DFT results

crystal, space group, method, VB effective density of states at 300 K [cm⁻³], E(VB) − E(VB−1) in the spin channel of the valence-band maximum [eV], ΔE to VB top of opposite spin [eV]
triclinic LaBi3Ni4O12 (lanthanum bismuth nickel oxide), "P1, No. 1", r2SCAN+U, 5.6e+20, 0.21, 0.02
Ce2O2S, P-3m1, r²SCAN, 1.4e+20, 0.21, 2.83